{"compound": "LuPtSi", "space_group": "Pnma", "system": "r2SCAN-relaxed structure, b < a < c", "method": "LAK + Boltzmann transport with a constant relaxation time", "remark": "the same calculation in r2SCAN missed its lab check on Hall coefficients for a constant mean free path; so anisotropic that a polycrystal's value can lie far from the mean", "ordinary weak-field Hall coefficient at 295 K (negative if electron-like) (field along a) [×10⁻¹⁰ m³/C]": 6.12, "ordinary weak-field Hall coefficient at 295 K (negative if electron-like) (field along b) [×10⁻¹⁰ m³/C]": 1.04, "ordinary weak-field Hall coefficient at 295 K (negative if electron-like) (field along c) [×10⁻¹⁰ m³/C]": 3.32, "ordinary weak-field Hall coefficient at 295 K (negative if electron-like) (averaged over directions) [×10⁻¹⁰ m³/C]": 3.49}